Computed values

formula & space group & system & theory & remark & result \\
\hline
MgSb4Se7 & C2/m & p-type conduction & HSE06 + SOC & - & absolute Seebeck coefficient S(T = 900 K) at doping level N = 1e+18 cm⁻³ -45 μV K⁻¹ \\
Sr5Bi2OS & P4/mmm & electrons as charge carriers & HSE06 + SOC & - & absolute Seebeck coefficient S(T = 900 K) at doping level N = 1e+18 cm⁻³ -534 μV K⁻¹; absolute Seebeck coefficient S(T = 900 K) at doping level N = 1e+19 cm⁻³ -356 μV K⁻¹; absolute Seebeck coefficient S(T = 900 K) at doping level N = 1e+20 cm⁻³ -181 μV K⁻¹; absolute Seebeck coefficient S(T = 900 K) at doping level N = 1e+21 cm⁻³ -89 μV K⁻¹ \\
Cs2PdH4 & P4_2/mnm & p-type conduction & HSE06 + SOC & The holes are so heavy that they may hop rather than move in bands, which the calculation assumes & absolute Seebeck coefficient S(T = 900 K) at doping level N = 1e+18 cm⁻³ 882 μV K⁻¹; absolute Seebeck coefficient S(T = 900 K) at doping level N = 1e+19 cm⁻³ 683 μV K⁻¹; absolute Seebeck coefficient S(T = 900 K) at doping level N = 1e+20 cm⁻³ 485 μV K⁻¹; absolute Seebeck coefficient S(T = 900 K) at doping level N = 1e+21 cm⁻³ 285 μV K⁻¹ \\
ZnS & P3m1 & p-type conduction & HSE06 + SOC & - & absolute Seebeck coefficient S(T = 900 K) at doping level N = 1e+18 cm⁻³ 722 μV K⁻¹; absolute Seebeck coefficient S(T = 900 K) at doping level N = 1e+19 cm⁻³ 524 μV K⁻¹; absolute Seebeck coefficient S(T = 900 K) at doping level N = 1e+20 cm⁻³ 329 μV K⁻¹; absolute Seebeck coefficient S(T = 900 K) at doping level N = 1e+21 cm⁻³ 151 μV K⁻¹ \\
Cu3AsO4 & I-42m & p-type conduction & HSE06 + SOC & - & absolute Seebeck coefficient S(T = 900 K) at doping level N = 1e+18 cm⁻³ -202 μV K⁻¹; absolute Seebeck coefficient S(T = 900 K) at doping level N = 1e+19 cm⁻³ -201 μV K⁻¹; absolute Seebeck coefficient S(T = 900 K) at doping level N = 1e+20 cm⁻³ 28 μV K⁻¹; absolute Seebeck coefficient S(T = 900 K) at doping level N = 1e+21 cm⁻³ 268 μV K⁻¹ \\
SrSnP & P4/nmm & electrons as charge carriers & HSE06 + SOC & - & absolute Seebeck coefficient S(T = 900 K) at doping level N = 1e+18 cm⁻³ -7 μV K⁻¹; absolute Seebeck coefficient S(T = 900 K) at doping level N = 1e+19 cm⁻³ -7 μV K⁻¹; absolute Seebeck coefficient S(T = 900 K) at doping level N = 1e+21 cm⁻³ -4 μV K⁻¹ \\
Sr2CaAsN & Imma & p-type conduction & HSE06 + SOC & - & absolute Seebeck coefficient S(T = 900 K) at doping level N = 1e+18 cm⁻³ 600 μV K⁻¹; absolute Seebeck coefficient S(T = 900 K) at doping level N = 1e+19 cm⁻³ 409 μV K⁻¹; absolute Seebeck coefficient S(T = 900 K) at doping level N = 1e+20 cm⁻³ 236 μV K⁻¹; absolute Seebeck coefficient S(T = 900 K) at doping level N = 1e+21 cm⁻³ 121 μV K⁻¹ \\
Ba2ZnGe2O7 & P-421m & holes & HSE06 + SOC & The holes are so heavy that they may hop rather than move in bands, which the calculation assumes & absolute Seebeck coefficient S(T = 900 K) at doping level N = 1e+18 cm⁻³ 830 μV K⁻¹; absolute Seebeck coefficient S(T = 900 K) at doping level N = 1e+19 cm⁻³ 632 μV K⁻¹; absolute Seebeck coefficient S(T = 900 K) at doping level N = 1e+20 cm⁻³ 434 μV K⁻¹; absolute Seebeck coefficient S(T = 900 K) at doping level N = 1e+21 cm⁻³ 238 μV K⁻¹ \\
SrO2 & C2/c & p-type conduction & HSE06 + SOC & - & absolute Seebeck coefficient S(T = 900 K) at doping level N = 1e+18 cm⁻³ 902 μV K⁻¹; absolute Seebeck coefficient S(T = 900 K) at doping level N = 1e+19 cm⁻³ 704 μV K⁻¹; absolute Seebeck coefficient S(T = 900 K) at doping level N = 1e+20 cm⁻³ 505 μV K⁻¹; absolute Seebeck coefficient S(T = 900 K) at doping level N = 1e+21 cm⁻³ 308 μV K⁻¹ \\
Pb5Zr2Ti3O15 & Pmm2 & electrons as charge carriers & r2SCAN + SOC & - & absolute Seebeck coefficient S(T = 900 K) at doping level N = 1e+18 cm⁻³ -727 μV K⁻¹; absolute Seebeck coefficient S(T = 900 K) at doping level N = 1e+19 cm⁻³ -528 μV K⁻¹; absolute Seebeck coefficient S(T = 900 K) at doping level N = 1e+20 cm⁻³ -329 μV K⁻¹; absolute Seebeck coefficient S(T = 900 K) at doping level N = 1e+21 cm⁻³ -126 μV K⁻¹ \\
Ga2TeS2 & I4_1md & electrons as charge carriers & HSE06 + SOC & - & absolute Seebeck coefficient S(T = 900 K) at doping level N = 1e+18 cm⁻³ -675 μV K⁻¹; absolute Seebeck coefficient S(T = 900 K) at doping level N = 1e+19 cm⁻³ -477 μV K⁻¹; absolute Seebeck coefficient S(T = 900 K) at doping level N = 1e+20 cm⁻³ -284 μV K⁻¹; absolute Seebeck coefficient S(T = 900 K) at doping level N = 1e+21 cm⁻³ -112 μV K⁻¹ \\
Ba3SrSi2O8 & P-3m1 & electrons & HSE06 + SOC & - & absolute Seebeck coefficient S(T = 900 K) at doping level N = 1e+18 cm⁻³ -662 μV K⁻¹; absolute Seebeck coefficient S(T = 900 K) at doping level N = 1e+19 cm⁻³ -467 μV K⁻¹; absolute Seebeck coefficient S(T = 900 K) at doping level N = 1e+20 cm⁻³ -289 μV K⁻¹; absolute Seebeck coefficient S(T = 900 K) at doping level N = 1e+21 cm⁻³ -147 μV K⁻¹ \\
sulphotsumoite (Bi3Te2S) & - & p-type conduction & r2SCAN + SOC & The undoped crystal's own electrons and holes change the coefficient by 10 μV/K or more up to 10¹⁹ per cm³ at 300 K, up to 10²⁰ at 600 K and up to 10²⁰ at 900 K, and the second set's often at heavier doping and lower temperature too. Those values hang on the gap, and on giving electrons and holes the same relaxation time. r2SCAN usually makes a gap too narrow. HSE06 gives these bands a gap of 0.04 eV & absolute Seebeck coefficient S(T = 900 K) at doping level N = 1e+18 cm⁻³ 1 μV K⁻¹; absolute Seebeck coefficient S(T = 900 K) at doping level N = 1e+19 cm⁻³ 3 μV K⁻¹; absolute Seebeck coefficient S(T = 900 K) at doping level N = 1e+20 cm⁻³ 28 μV K⁻¹ \\
BiAsSe3 & P2_1/m & electrons as charge carriers & r2SCAN + SOC & The undoped crystal's own electrons and holes change the coefficient by 10 μV/K or more up to 10¹⁸ per cm³ at 300 K, up to 10¹⁹ at 600 K and up to 10²⁰ at 900 K, and the second set's often at heavier doping and lower temperature too. Those values, of which some even have their sign reversed, hang on the gap, and on giving electrons and holes the same relaxation time. r2SCAN usually makes a gap too narrow. HSE06 gives these bands a gap of 0.30 eV & absolute Seebeck coefficient S(T = 900 K) at doping level N = 1e+18 cm⁻³ 27 μV K⁻¹; absolute Seebeck coefficient S(T = 900 K) at doping level N = 1e+19 cm⁻³ -6 μV K⁻¹ \\
Ba3(BO3)P & P6_3/mmc & p-type conduction & HSE06 + SOC & - & absolute Seebeck coefficient S(T = 900 K) at doping level N = 1e+21 cm⁻³ 121 μV K⁻¹ \\
BiTeSe3 & P2_1/m & p-type conduction & r2SCAN + SOC & The undoped crystal's own electrons and holes change the coefficient by 10 μV/K or more up to 10²¹ per cm³ at 300 K, up to 10²¹ at 600 K and up to 10²¹ at 900 K, and the second set's often at heavier doping and lower temperature too. Those values, of which some even have their sign reversed, hang on the overlap, and on giving electrons and holes the same relaxation time. r2SCAN can close a real gap. HSE06 gives these bands no gap & absolute Seebeck coefficient S(T = 900 K) at doping level N = 1e+18 cm⁻³ -4 μV K⁻¹; absolute Seebeck coefficient S(T = 900 K) at doping level N = 1e+19 cm⁻³ -4 μV K⁻¹; absolute Seebeck coefficient S(T = 900 K) at doping level N = 1e+20 cm⁻³ -4 μV K⁻¹ \\
Ba3InB9O18 & P63/m & electrons & r2SCAN + SOC & - & absolute Seebeck coefficient S(T = 900 K) at doping level N = 1e+21 cm⁻³ -32 μV K⁻¹ \\
magnetoplumbite-type SrAl12O19 & - & electrons as charge carriers & r2SCAN + SOC & - & absolute Seebeck coefficient S(T = 900 K) at doping level N = 1e+18 cm⁻³ -535 μV K⁻¹; absolute Seebeck coefficient S(T = 900 K) at doping level N = 1e+19 cm⁻³ -338 μV K⁻¹; absolute Seebeck coefficient S(T = 900 K) at doping level N = 1e+20 cm⁻³ -156 μV K⁻¹ \\
Ba(BF4)(PF6) & P-62m & electrons as charge carriers & r2SCAN + SOC & - & absolute Seebeck coefficient S(T = 900 K) at doping level N = 1e+21 cm⁻³ -33 μV K⁻¹ \\
PtS-type PtO & - & electrons as charge carriers & HSE06 + SOC & - & absolute Seebeck coefficient S(T = 900 K) at doping level N = 1e+18 cm⁻³ -456 μV K⁻¹; absolute Seebeck coefficient S(T = 900 K) at doping level N = 1e+19 cm⁻³ -569 μV K⁻¹; absolute Seebeck coefficient S(T = 900 K) at doping level N = 1e+20 cm⁻³ -376 μV K⁻¹; absolute Seebeck coefficient S(T = 900 K) at doping level N = 1e+21 cm⁻³ -186 μV K⁻¹ \\
Ba2LuNbO6 & Fm-3m & p-type conduction & HSE06 + SOC & - & absolute Seebeck coefficient S(T = 900 K) at doping level N = 1e+18 cm⁻³ 868 μV K⁻¹; absolute Seebeck coefficient S(T = 900 K) at doping level N = 1e+19 cm⁻³ 670 μV K⁻¹; absolute Seebeck coefficient S(T = 900 K) at doping level N = 1e+20 cm⁻³ 472 μV K⁻¹; absolute Seebeck coefficient S(T = 900 K) at doping level N = 1e+21 cm⁻³ 274 μV K⁻¹ \\
PbBi4Te7 & P-3m1 & electrons as charge carriers & r2SCAN + SOC & The undoped crystal's own electrons and holes change the coefficient by 10 μV/K or more up to 10¹⁹ per cm³ at 300 K, up to 10¹⁹ at 600 K and up to 10²⁰ at 900 K, and the second set's often at heavier doping and lower temperature too. Those values, of which some even have their sign reversed, hang on the gap, and on giving electrons and holes the same relaxation time. r2SCAN usually makes a gap too narrow. HSE06 gives these bands a gap of 0.07 eV & absolute Seebeck coefficient S(T = 900 K) at doping level N = 1e+18 cm⁻³ 4 μV K⁻¹; absolute Seebeck coefficient S(T = 900 K) at doping level N = 1e+19 cm⁻³ -14 μV K⁻¹ \\
C16H24AgKN4O12 & I4/m & electrons as charge carriers & HSE06 + SOC & The electrons are so heavy that they may hop rather than move in bands, which the calculation assumes & absolute Seebeck coefficient S(T = 900 K) at doping level N = 1e+20 cm⁻³ -310 μV K⁻¹; absolute Seebeck coefficient S(T = 900 K) at doping level N = 1e+21 cm⁻³ -88 μV K⁻¹ \\
BaCaGaF7 & P2/c & holes & HSE06 + SOC & The holes are so heavy that they may hop rather than move in bands, which the calculation assumes & absolute Seebeck coefficient S(T = 900 K) at doping level N = 1e+18 cm⁻³ 840 μV K⁻¹; absolute Seebeck coefficient S(T = 900 K) at doping level N = 1e+19 cm⁻³ 641 μV K⁻¹; absolute Seebeck coefficient S(T = 900 K) at doping level N = 1e+20 cm⁻³ 443 μV K⁻¹; absolute Seebeck coefficient S(T = 900 K) at doping level N = 1e+21 cm⁻³ 251 μV K⁻¹ \\
rhombohedral Bi2Se3 & R-3m & electrons as charge carriers & HSE06 + SOC & - & absolute Seebeck coefficient S(T = 900 K) at doping level N = 1e+18 cm⁻³ -52 μV K⁻¹ \\
AgGa5Te8 & C2 & p-type conduction & r2SCAN + SOC & The undoped crystal's own electrons and holes change the coefficient by 10 μV/K or more up to 10¹⁸ per cm³ at 300 K, up to 10¹⁹ at 600 K and up to 10²⁰ at 900 K, and the second set's often at heavier doping and lower temperature too. Those values, of which some even have their sign reversed, hang on the gap, and on giving electrons and holes the same relaxation time. r2SCAN usually makes a gap too narrow. HSE06 gives these bands a gap of 0.56 eV & absolute Seebeck coefficient S(T = 900 K) at doping level N = 1e+19 cm⁻³ 4 μV K⁻¹ \\
AsTe & P-3m1 & electrons as charge carriers & r2SCAN + SOC & The undoped crystal's own electrons and holes change the coefficient by 10 μV/K or more up to 10²⁰ per cm³ at 300 K, up to 10²⁰ at 600 K and up to 10²⁰ at 900 K, and the second set's often at heavier doping and lower temperature too. Those values hang on the overlap, and on giving electrons and holes the same relaxation time. r2SCAN can close a real gap & absolute Seebeck coefficient S(T = 900 K) at doping level N = 1e+18 cm⁻³ -40 μV K⁻¹; absolute Seebeck coefficient S(T = 900 K) at doping level N = 1e+19 cm⁻³ -44 μV K⁻¹; absolute Seebeck coefficient S(T = 900 K) at doping level N = 1e+20 cm⁻³ -82 μV K⁻¹ \\
hexagonal GeSb4Te7 & P-3m1 & holes & r2SCAN + SOC & The undoped crystal's own electrons and holes change the coefficient by 10 μV/K or more up to 10¹⁸ per cm³ at 300 K, up to 10¹⁹ at 600 K and up to 10²⁰ at 900 K, and the second set's often at heavier doping and lower temperature too. Those values hang on the gap, and on giving electrons and holes the same relaxation time. r2SCAN usually makes a gap too narrow. HSE06 gives these bands a gap of 0.10 eV & absolute Seebeck coefficient S(T = 900 K) at doping level N = 1e+18 cm⁻³ 64 μV K⁻¹; absolute Seebeck coefficient S(T = 900 K) at doping level N = 1e+19 cm⁻³ 100 μV K⁻¹ \\
Ba2SnS3F2 & Pnma & p-type conduction & r2SCAN + SOC & - & absolute Seebeck coefficient S(T = 900 K) at doping level N = 1e+18 cm⁻³ 774 μV K⁻¹; absolute Seebeck coefficient S(T = 900 K) at doping level N = 1e+19 cm⁻³ 576 μV K⁻¹; absolute Seebeck coefficient S(T = 900 K) at doping level N = 1e+20 cm⁻³ 379 μV K⁻¹; absolute Seebeck coefficient S(T = 900 K) at doping level N = 1e+21 cm⁻³ 191 μV K⁻¹ \\
SnGeTe2 & Pnma & electrons as charge carriers & r2SCAN + SOC & The undoped crystal's own electrons and holes change the coefficient by 10 μV/K or more up to 10¹⁸ per cm³ at 300 K, up to 10¹⁹ at 600 K and up to 10²⁰ at 900 K, and the second set's often at heavier doping and lower temperature too. Those values hang on the gap, and on giving electrons and holes the same relaxation time. r2SCAN usually makes a gap too narrow. HSE06 gives these bands a gap of 0.47 eV & absolute Seebeck coefficient S(T = 900 K) at doping level N = 1e+18 cm⁻³ -109 μV K⁻¹; absolute Seebeck coefficient S(T = 900 K) at doping level N = 1e+19 cm⁻³ -143 μV K⁻¹; absolute Seebeck coefficient S(T = 900 K) at doping level N = 1e+20 cm⁻³ -200 μV K⁻¹; absolute Seebeck coefficient S(T = 900 K) at doping level N = 1e+21 cm⁻³ -92 μV K⁻¹ \\
La5Pb3P & P6_3/mcm & p-type conduction & r2SCAN + SOC & The undoped crystal's own electrons and holes change the coefficient by 10 μV/K or more up to 10²⁰ per cm³ at 300 K, up to 10²¹ at 600 K and up to 10²¹ at 900 K, and the second set's often at heavier doping and lower temperature too. Those values, of which some even have their sign reversed, hang on the gap, and on giving electrons and holes the same relaxation time. r2SCAN can close a real gap & absolute Seebeck coefficient S(T = 900 K) at doping level N = 1e+21 cm⁻³ 29 μV K⁻¹ \\
Ni3Ti-type HfPt3 & - & electrons as charge carriers & r2SCAN + SOC & The undoped crystal's own electrons and holes change the coefficient by 10 μV/K or more up to 10²¹ per cm³ at 300 K, up to 10²¹ at 600 K and up to 10²¹ at 900 K, and the second set's often at heavier doping and lower temperature too. Those values hang on the overlap, and on giving electrons and holes the same relaxation time & absolute Seebeck coefficient S(T = 900 K) at doping level N = 1e+19 cm⁻³ -1 μV K⁻¹ \\